Computed values

r²SCAN+U predicts that CoRuAsO6 [P-31c, trigonal] has an average on-site plus induced spin moment μs per Co of 3 μB and an average on-site plus induced spin moment μs per Ru of 3 μB.

DFT-r2SCAN predicts that CeGdCu2O2Se2 [P4mm, tetragonal] has a density-of-states mass of conduction electrons of 1.3 m0, a NC (300 K) of 3.8e+19 per cm³, an energy offset of the next same-spin conduction band of 0.41 eV, an energy separation to the opposite-spin conduction band minimum of 0.32 eV, a hole effective mass of 20 m0 and a hole DOS mass mdh of 9.2 m0.

DFT-r2SCAN gives Mg2Si2AsP3 [C2, monoclinic] a single-crystal elastic constant C11 of 119 GPa, a single-crystal elastic constant C12 of 59.8 GPa, a single-crystal elastic constant C13 of 39.4 GPa, a single-crystal elastic constant C22 of 122 GPa, a single-crystal elastic constant C23 of 54.7 GPa and a single-crystal elastic constant C33 of 137 GPa.

r²SCAN+rVV10 gives Na4SnTe4 [P212121] a formation energy from the elements of -0.84 eV atom⁻¹.